When a single antimony adatom at the B-type step edge, with its triangular microfacet, on rhodium (111) is calculated with PBEsol (remark: the same calculation in r2SCAN+rVV10 missed its lab check on barriers), the hop barrier on the terrace at the top of the step is 0.235 eV, the edge-diffusion activation barrier at the lower step edge (hop mechanism) is 0.643 eV, the descent saddle-point energy for the hop mechanism, relative to the upper-edge adsorption site is 0.705 eV, the Ehrlich–Schwoebel barrier for hopping (step-descent saddle energy minus terrace saddle energy) is 0.572 eV, the E<sub>a</sub> for step descent by exchange (initial state at the upper step edge) is 0.548 eV and the excess energy of the exchange-descent transition state over the terrace-diffusion transition state is 0.415 eV.
We ran PBEsol on an isolated Ag adatom at the A-type step (square microfacet) of Cu(111) (remark: the same calculation in r2SCAN+rVV10 missed its lab check on barriers) and found that its hop barrier on the terrace at the top of the step is 0.049 eV, its edge-diffusion activation barrier at the lower step edge (hop mechanism) is 0.228 eV, its descent saddle-point energy for the hop mechanism, relative to the upper-edge adsorption site is 0.536 eV, its Ehrlich–Schwoebel barrier for hopping (step-descent saddle energy minus terrace saddle energy) is 0.481 eV, its E<sub>a</sub> for step descent by exchange (initial state at the upper step edge) is 0.539 eV and its excess energy of the exchange-descent transition state over the terrace-diffusion transition state is 0.485 eV.
When an isolated Ni adatom at the A-type step (square microfacet) of Al(111) is calculated with RPBE (remark: the same calculation in r2SCAN+rVV10 missed its lab check on barriers; the adatom is metastable, as it's lower once it enters or rearranges the surface; it may sink or react before it hops), the hop barrier on the terrace at the top of the step is 0.090 eV, the edge-diffusion activation barrier at the lower step edge (hop mechanism) is 0.716 eV, the descent saddle-point energy for the hop mechanism, relative to the upper-edge adsorption site is 0.108 eV, the Ehrlich–Schwoebel barrier for hopping (step-descent saddle energy minus terrace saddle energy) is 0.018 eV, the E<sub>a</sub> for step descent by exchange (initial state at the upper step edge) is 0.108 eV and the excess energy of the exchange-descent transition state over the terrace-diffusion transition state is 0.018 eV.
We ran r2SCAN+rVV10 on an isolated Pt adatom at the A-type step (square microfacet) of Ni(111) (remark: this method missed its lab check on barriers) and found that its hop barrier on the terrace at the top of the step is 0.129 eV, its edge-diffusion activation barrier at the lower step edge (hop mechanism) is 0.628 eV, its descent saddle-point energy for the hop mechanism, relative to the upper-edge adsorption site is 0.746 eV, its Ehrlich–Schwoebel barrier for hopping (step-descent saddle energy minus terrace saddle energy) is 0.619 eV, its E<sub>a</sub> for step descent by exchange (initial state at the upper step edge) is 0.092 eV and its excess energy of the exchange-descent transition state over the terrace-diffusion transition state is -0.036 eV.
When an isolated Mg adatom at the A-type step (square microfacet) of Pd(111) is calculated with r2SCAN+rVV10 (remark: this method missed its lab check on barriers; the slab's magnetism may be an artefact), the hop barrier on the terrace at the top of the step is 0.079 eV, the edge-diffusion activation barrier at the lower step edge (hop mechanism) is 0.308 eV, the descent saddle-point energy for the hop mechanism, relative to the upper-edge adsorption site is 0.553 eV, the Ehrlich–Schwoebel barrier for hopping (step-descent saddle energy minus terrace saddle energy) is 0.598 eV, the E<sub>a</sub> for step descent by exchange (initial state at the upper step edge) is 0.468 eV and the excess energy of the exchange-descent transition state over the terrace-diffusion transition state is 0.513 eV.
When a single Hf adatom at a B step (with a triangular microfacet) of Au(111) is calculated with RPBE (remark: the same calculation in r2SCAN+rVV10 missed its lab check on barriers; it may sink or react before it hops), the hop barrier on the terrace at the top of the step is 0.073 eV.